Computed values

formula; space group; system; functional; remark; surface formation energy [J/m^2]; measured
HfTiCN; #160; (11-20)-oriented surface, 4.7 Å thick; PBEsol; -; 3.54; -
TiO2-II; -; (010)-oriented surface, 5.6 Å thick; PBEsol; doubtful: it includes the strain energy of another functional's geometry; 0.98; TiO2 (rutile, P42/mnm): mean surface energy = 2.2 J/m² (anhydrous surface)
Ga3SbAs2; P3m1; (11-20) surface, 8.4 Å film; PBE; -; 0.45; -
ordered MgS0.5Se0.5; #156; (11-20)-oriented surface, 6.2 Å thick; PBE; -; 0.50; -
HfO2; #137; (100)-oriented surface, 3.6 Å thick; PBEsol; -; 1.03; -
Ga2SbBi; R3m; (11-20) surface, 4.5 Å film; PET-OMat-S (machine-learned potential); -; 0.31; -
bcc Fe; Im-3m; (110) surface, 10.0 Å film; EAM (force field); -; 1.65; Fe (δ, Im-3m): mean surface energy = 1.91 J/m² (at melting point, in argon, zero creep)
zinc-blende GaP; F-43m; (110) surface, 9.7 Å film; PET-OMat-S (machine-learned potential); -; 0.75; surface energy = 1.9 J/m² (zinc-blende, (110) face)
fcc Au; -; (110)-oriented surface, 17.2 Å thick; PBE; doubtful: it includes the strain energy of another functional's geometry; 0.82; Au (Fm-3m): mean surface energy = 1.4 J/m² (solid-vapor)
ScBaO2I; #63; (100)-oriented surface, 12.1 Å thick; SevenNet-l3i5+D3(BJ) (machine-learned potential); -; 1.01; -
NiRu; #166; (10-10)-oriented surface, 5.3 Å thick; PW91; doubtful: it includes the strain energy of another functional's geometry; 2.65; -
ordered Mg0.5Hg0.5O; #156; (11-20)-oriented surface, 6.7 Å thick; MACE-MPA-0+D3(BJ) (machine-learned potential); -; 0.59; -
orthorhombic FeB4; -; (010)-oriented surface, 10.5 Å thick; LDA; doubtful; 4.04; -
Cd2Zn3Se4Te; Imm2; (100) surface, 4.2 Å film; PBE; -; 0.20; -
FeSi-type MnSi; -; (001)-oriented surface, 6.8 Å thick; PBEsol; doubtful: it includes the strain energy of another functional's geometry; 2.43; -
BiNbLi2O6; #148; (11-20)-oriented surface, 10.4 Å thick; PBEsol; -; 1.02; -
hcp Rh; -; (11-20)-oriented surface, 9.5 Å thick; MEAM (force field); -; 2.89; -
ilmenite NaSbO3; #148; (11-20)-oriented surface, 5.3 Å thick; r2SCAN; -; 1.10; -
WGeSi; Cmcm; (001) surface, 6.9 Å film; LDA; -; 2.25; -
WTaO4; #65; (010)-oriented surface, 14.2 Å thick; PW91; doubtful: it includes the strain energy of another functional's geometry; 1.22; -
TaGe2; #180; (0001)-oriented surface, 6.7 Å thick; PET-OMAD-S (machine-learned potential); doubtful; 1.77; -
NiSi2; #164; (0001)-oriented surface, 15.9 Å thick; PBEsol; -; 1.75; -
MgGeO3; #12; (100)-oriented surface, 18.5 Å thick; PBEsol; -; 0.36; -
PbInPtNa; #216; (110)-oriented surface, 4.9 Å thick; PET-OMAD-S (machine-learned potential); -; 0.26; -
ordered In0.6Al0.4P; #160; (11-20)-oriented surface, 4.1 Å thick; AM05; doubtful: it includes the strain energy of another functional's geometry; 0.57; -
orthorhombic PdGe; -; (001)-oriented surface, 9.3 Å thick; PET-OMat-S (machine-learned potential); -; 0.99; -
rock-salt NaBr; -; (001)-oriented surface, 11.8 Å thick; PBE+D3; doubtful: it includes the strain energy of another functional's geometry; 0.27; surface energy = 0.178 J/m² ((001) face, extrapolated to 0 K, cleavage or contact angle)
TiLuN2; #123; (110)-oriented surface, 8.9 Å thick; PBE; doubtful: it includes the strain energy of another functional's geometry; 0.91; -
Sn4Pt; #68; (001)-oriented surface, 6.4 Å thick; PBEsol; -; 0.76; -
ZnCuS2; #156; (11-20)-oriented surface, 3.7 Å thick; PBEsol; -; 0.49; -
hexagonal BaCl2; -; (10-10)-oriented surface, 20.8 Å thick; TPSS; doubtful: it includes the strain energy of another functional's geometry; 0.21; -
silver subfluoride (Ag2F); -; (11-20)-oriented surface, 7.4 Å thick; PBEsol; -; 0.80; -